Calculated properties

Formula; Space group; Theory; Result
Co2MnSn; P4/mmm; r2SCAN; DOS at the Fermi level (SOC included) 0.61 per eV per atom
PtIrSe4; P2/m; r²SCAN+rVV10; DOS at the Fermi level (SOC included) 0.26 per eV per atom
La8Si3Sb3; C2; r²SCAN+rVV10; DOS at the Fermi level (SOC included) 0.99 per eV per atom
ScWSi; Pnma; r2SCAN; "DOS at the Fermi level (SOC included) 0.42 per eV per atom; cohesive energy per atom with spin-orbit coupling (SOC) 5.98 eV atom⁻¹"
VPt5P; P4/mmm; r2SCAN; "DOS at the Fermi level (SOC included) 0.45 per eV per atom; cohesive energy per atom with spin-orbit coupling (SOC) 5.31 eV atom⁻¹"
HfRh5Zn2; I4/mmm; r2SCAN; "DOS at the Fermi level (SOC included) 0.46 per eV per atom; cohesive energy per atom with spin-orbit coupling (SOC) 4.99 eV atom⁻¹"
Rh3Te2; Ibam; r2SCAN; DOS at the Fermi level (SOC included) 0.67 per eV per atom
Ba2IrCu; Amm2; r2SCAN; DOS at the Fermi level (SOC included) 0.35 per eV per atom